Simulation summary

* wurtzite gallium mononitride, Li–As defect pair (Li_Ga–As_N): HSE06 (remark: As_N–Li_Ga(+4) can rearrange into a lower defect; As_N–Li_Ga(+4) may not be converged; As_N–Li_Ga can rearrange into a lower defect; a lower state of As_N–Li_Ga(+4) may be missing) Eb for (As_N–Li_Ga)⁺⁴ from As_N⁺¹ + Li_Ga⁺¹ + 2 h⁺ (positive = bound) 4.20 eV
* cubic zinc telluride (ZnTe) in F-43m, tellurium divacancy (V_Te–V_Te): HSE06 (remark: v_Te–v_Te can rearrange into a lower defect; v_Te can rearrange into a lower defect) Eb for EF at the VBM (positive = bound) -1.28 eV, Eb for EF at midgap (positive = bound) 0.55 eV, Eb for EF at the CBM (positive = bound) 0.55 eV, Eb for neutral defects (positive = bound) 0.55 eV
* wurtzite aluminium nitride, Si–Ge defect pair (Si_Al–Ge_Al): r2SCAN Eb for (Ge_Al–Si_Al)⁺² from Ge_Al⁺¹ + Si_Al⁺¹ (positive = bound) -0.58 eV, Eb for (Ge_Al–Si_Al)⁰ from Ge_Al⁻¹ + Si_Al⁺¹ (positive = bound) 0.79 eV, Eb for (Ge_Al–Si_Al)⁻² from Ge_Al⁻¹ + Si_Al⁻¹ (positive = bound) 1.09 eV
* α-quartz SiO2 in P3221, C on O's site next to S on O's site: HSE06 (remark: the host may rearrange around C_O–S_O(+2)) Eb for (C_O–S_O)⁺² from C_O⁺² + S_O⁰ (positive = bound) 2.12 eV
* HfSiO4 in I41/amd, vacancy of Hf next to interstitial H: HSE06 (remark: v_Hf–H_i(-5) may not be converged; v_Hf(-4) may not be converged) Eb for EF at the CBM (positive = bound) -0.92 eV
* m-zirconium oxide, La–Ca defect pair (La_Zr–Ca_Zr): r2SCAN (remark: the host may rearrange around Ca_Zr–La_Zr(-1); the host may rearrange around Ca_Zr(0)) Eb for (Ca_Zr–La_Zr)⁻¹ from Ca_Zr⁰ + La_Zr⁻¹ (positive = bound) 0.77 eV
* zinc-blende SiGe in F-43m, F–C defect pair (Fᵢ–C_Si), modeled as an ordered alloy: HSE06 (remark: C_Si–F_i(+1) can rearrange into a lower defect; C_Si(0) can rearrange into a lower defect; F_i can rearrange into a lower defect) Eb for EF at midgap (positive = bound) -0.01 eV
* diamond cubic Si in Fd-3m, Ga on Si's site next to interstitial Si: r2SCAN (remark: Ga_Si–Si_i(+1) has rearranged away from the named sites) Eb for (Ga_Si–Siᵢ)⁺¹ from Ga_Si⁻¹ + Siᵢ⁺² (positive = bound) 1.68 eV